Crystal; Symmetry; Case; Method; Remark; Result; expt.
Cr2FeRhN; #123; neutral chromium vacancy defect, 30-atom supercell, referenced to the pure elements; r²SCAN; doubtful; formation enthalpy 1.29 eV; -
Sc2Te; -; (100)-oriented slab, ~8 Å thick; LDA; -; E_vac − EF 3.17 eV; -
YPd2Ga; Pnma; (100) surface, 10.9 Å film; HSE; doubtful: it includes the strain energy of another functional's geometry; surface energy 1.51 J/m2; -
CrMn2Co; #123; -; optPBE-vdW; doubtful; "N(E) within ~0.2 eV of EF 0.462 states/eV per atom; mean Fermi speed 2.583 10⁵ m/s; electron spin polarization in an energy window around EF 33.00 %; largest on-site spin moment 2.343 μ_B"; -
BaWN3(010) slab; #12; film thickness 3.9 Å; MACE-MPA-0+D3(BJ) (machine-learned potential); -; surface energy 0.89 J/m2; -
YScNb2O8; #82; -; r²SCAN; doubtful; directionally averaged hole effective mass (harmonic mean) 1.985 m0; -
Ta2CrSe6; C2/m; -; HSE; doubtful: it includes the strain energy of another functional's geometry; formation energy per atom -0.85 eV per atom; -
YScPd(10-10) slab; #189; film thickness 6.1 Å; HSE; doubtful: it includes the strain energy of another functional's geometry; surface energy 1.26 J/m2; -
TaNb4VC3; P3m1; -; rev-vdW-DF2; -; N(E) within ~0.4 eV of EF 0.518 states/eV per atom; -
Mg2Zn3Ga4; #69; copper replacing gallium, site fraction 1/16; r²SCAN+SOC; -; N(E) within ~0.4 eV of EF 0.307 states/eV per atom; -
1T-TaTe2; #164; two-dimensional structure, 2 monolayers; HSE06+D3(BJ); doubtful; E_vac − EF 4.53 eV; -
Pd7Cu4In; #2; -; r²SCAN; -; "lattice parameter along the a axis 4.735 Å; lattice constant b 5.446 Å; unit-cell edge length c 7.187 Å"; -
CaZnSbH(11-20) slab; #166; film thickness 8.6 Å; HISS+SOC; -; electron affinity χ 2.78 eV; -
Mg5RhCu4; #123; -; r²SCAN; -; "lattice parameter along the a axis 3.129 Å; unit-cell edge length c 15.41 Å"; -
Rb2PdI6(101) slab; #87; film thickness 12.7 Å; HSE; -; calculated lowest direct band-gap energy E_dir 1.126 eV; -
TiV5(100) slab; #65; film thickness 4.3 Å; r²SCAN; -; N(E) within ~0.2 eV of EF 1.086 states/eV per atom; -
gamma-CuTi-type TiAg; -; lead replacing titanium, site fraction 1/16; r²SCAN; -; "lattice parameter along the a axis 2.906 Å; unit-cell edge length c 8.215 Å; avg. dopant–NN distance (12 neighbors) 2.930 Å; relative change in volume per atom 1.207 %"; -
VNiP; P-62m; neutral Ni vacancy, 27-atom cell; GGA-PBEsol; -; N(E) within ~0.4 eV of EF 0.938 states/eV per atom; -
Ni5Al; -; (010)-oriented slab, thickness ≈ 11 Å, indexed as {110} in the underlying cubic cell, Pt substituted for the outermost Ni; HSE; doubtful; E_vac − EF 4.84 eV; -
GeBiSbTe4; #6; -; r²SCAN+rVV10; -; calculated band gap 0.34 eV; GeBiSbTe4 (trigonal, R-3m): band gap 0.2 eV
In2GaAl3Sb6; #25; neutral aluminum vacancy defect (site 2 of 2), 48-atom supercell, referenced to the pure elements; WC; doubtful: it includes the strain energy of another functional's geometry; formation enthalpy 2.18 eV; -
Rh3Ni; #221; -; GGA-PBEsol; -; magnetization M 0.47 μB/atom; -
LaRuGe(100) slab; #129; film thickness 8.6 Å; GGA-PBEsol; -; N(E) within ~0.2 eV of EF 0.715 states/eV per atom; -
BaMg2AgZn; I4mm; (100) surface, 4.6 Å film; PET-MAD-S 1.6 (machine-learned potential); -; surface energy 0.68 J/m2; -
Co2NiCu; #119; neutral cobalt vacancy defect (site 1 of 2), cell size N_atoms = 32; GGA-PBEsol; -; "N(E) within ~0.4 eV of EF 1.142 states/eV per atom; electron spin polarization in an energy window around EF -67.15 %; total spin moment per cell 29.37 μ_B; largest on-site spin moment 1.744 μ_B"; -
Ru2Co3; -; (001) film, about 13 Å thick ({110} on the underlying cubic axes); LDA; -; "N(E) within ~0.2 eV of EF 1.521 states/eV per atom; electron spin polarization in an energy window around EF -16.54 %; largest on-site spin moment 1.242 μ_B"; -
Li2TeF6; #162; -; r²SCAN; without LO-TO splitting; highest Γ-point phonon frequency 522 cm⁻¹; -
PtZn; #59; -; LDA; -; calculated band gap 0.00 eV; -
CdHgZnSe3; #8; -; LDA; doubtful: it includes the strain energy of another functional's geometry; formation energy per atom -0.41 eV per atom; -
BaBF5(100) slab; #31; film thickness 12.4 Å; PBEsol+D3; doubtful: it includes the strain energy of another functional's geometry; surface energy 0.55 J/m2; -
Mo5WSi2; P-4m2; -; GGA-PBEsol; -; "N(E) within ~0.4 eV of EF 0.473 states/eV per atom; Hill-averaged shear modulus GH 141.1 GPa; Young's modulus (Voigt–Reuss–Hill average) 361.1 GPa; maximum zone-centre vibrational frequency of the computational cell 339.3 cm⁻¹; mixing energy relative to Mo3Si and W3Si in the Pm-3n structure -1.681 meV atom⁻¹; ν (Hill average) 0.280"; -
MnAl; #221; nickel replacing manganese, site fraction 1/16; GGA-PBEsol; -; "N(E) within ~0.4 eV of EF 0.930 states/eV per atom; electron spin polarization in an energy window around EF -70.71 %; total spin moment per cell 26.99 μ_B; largest on-site spin moment 2.071 μ_B"; -